Computed values

With r2SCAN+rVV10, we obtain for p-toluidine adsorbed on bare Mo(110) surface (1.12 nm² cell) a d(C_ads–Mo_surf), shortest of 2.19 Å, a d(N_ads–Mo_surf), shortest of 2.30 Å, a maximum C–C bond extension Δr/r0 in the molecule on adsorption of 6 % and a Bader net charge of the adsorbate of -1.03 e.

Calculations on an O vacancy with 2 neighboring O replaced by 2 N, near the a-Al2O3/a-InGa3Zn2O8 interface (0.3 Å into the amorphous InGa3Zn2O8 from interface 1) with DFT-HSE06 (remark: one site in one model; a metastable level; includes a wider rearrangement of the stack; this method missed its lab check) yield a defect level (+3/+2) above EV of a-InGa3Zn2O8 of 2.71 eV and a defect level (+2/+1) above EV of a-InGa3Zn2O8 of 1.58 eV.

Calculations on dissociative electron capture by BF(OH)2 in the gas phase giving BF(OH) + OH⁻ with r2SCAN-D4//ωB97X-D3(BJ) (remark: not checked against measurements) yield a thermodynamic energy threshold E_thr at 0 K of 4.47 eV.

Calculations on Mn substituting for Co at an ⟨a⟩-type edge dislocation on the prismatic plane in cobalt (space group P63/mmc) (Burgers vector 1/3⟨11-20⟩, line along [0001], glide plane (1-100), one defect per 8.2 Å of line) with RPBE yield a distance between Mn and its closest neighboring atom at the core of 2.5 Å, a net charge of Mn at the dislocation core from Löwdin population analysis of 0.33 e, a distance of the lowest-energy site from the dislocation core centre of 1.4 Å and a Voronoi excess volume of its most favourable core site before segregation of 18.3 %.

With r2SCAN+rVV10, we obtain for a substrate-free HfO2 film with a thickness of 4 cation layers, cut parallel to the (001) plane of the polar Pca21 crystal (polar axis c, with 1 × (OH⁻ added on the positive face and H⁺ added on the negative face) per 26 Å² cell) (remark: not checked against measurements) a ratio of mid-film to bulk polar displacement along the bulk polar direction of 112 %, a magnitude of the cation off-centring relative to the anions, parallel to the surface, at the centre of the film of 0.027 Å and a surface-normal component of the polar displacement at mid-thickness (cations vs. anions, toward the positive face) of 0.322 Å.

With DFT-HSE06, we obtain for P21/c Hf0.5Zr0.5O2 with 9.38% of the cations replaced by Zn, charge-balanced by O vacancies at 4.69% site concentration (stress-free, one quasi-random Zr15Hf14Zn3O61 cell) (remark: not checked against measurements) a computed band gap (counting any defect levels) of 5.26 eV.

Calculations on the reaction NH3(g) → NH2* + H* (dissociative adsorption) at two neighbouring top atoms (bare C and bare C) on otherwise H-saturated 4H-SiC(000-1) (0.98 nm² cell) with transition-state theory on HSE06-D3(BJ)//r2SCAN+rVV10 (remark: r2SCAN+rVV10 missed its lab check on barriers; a spin crossing wasn't calculated) yield a log10 of the number of barrier crossings per second per free site from the gas at 1 Torr, 1600 °C of 4.8.

With r2SCAN-D4/SMD//B3LYP-D4 with 12 explicit outer waters, we obtain for the dissociation of [Ca(H2O)8]²⁺ into [Ca(OH)(H2O)6]⁺, H2O and H⁺ in water (remark: the same calculation in ωB97M-V/SMD missed its lab check; the method's mean absolute error on like measurements is 2.6 log units) a negative base-10 logarithm of the acid dissociation constant at 25 °C of 7.3.

Calculations on the gas-phase ion-pair dissociation e⁻ + YI2 → YI⁺ + I⁻ + e⁻ with CCSD(T)//ωB97X-D3(BJ) (remark: not checked against measurements) yield a thermodynamic energy threshold E_thr at 0 K of 7.01 eV.

With r2SCAN+rVV10, we obtain for the removal of one surface atom as CuCl(g) on Cl-adsorbed Cu(110) (θ = 2.8 Cl/nm², initially adsorbate-free surface) (0.72 nm² cell) (remark: not checked against measurements; an upper bound) a minimum removal energy over the sites sampled, any ligands coming from the surface of 4.42 eV.

Calculations on a single Cu interstitial in silicon-rich amorphous SiN:H with 13% H content (charge +1, mean over cells' lowest sites) with DFT-r2SCAN (remark: the glass is a bond-switching model) yield a N↑ − N↓ of 0 μ_B.

Calculations on N at the asymmetric 104° grain boundary (2 -3 5)/(-1 0 -1) in MnP-type NiSi (lowest arrangement found, 3.16 solute atoms per nm²) with DFT-r2SCAN (remark: the solute changed the boundary's structure; a lower structure may exist; may depend on the cell's size) yield a shortest N–Si interatomic distance of 1.67 Å, a mean net atomic charge of the N solutes from Bader analysis of -2.33 e and an average Voronoi volume of the N solute atoms of 10.4 Å³.